First-principles data

Formula  Space group  Method  Main component Vzz of the EFG tensor at O [×10²¹ V/m²]  Asymmetry parameter of the electric field gradient at O  Magnitude of e²qQ/h at the O site [MHz]  Highest nuclear quadrupole resonance frequency of oxygen [MHz]
C12H13N3O  P-1  r2SCAN+rVV10  -16.4  0.06  10.2  3.05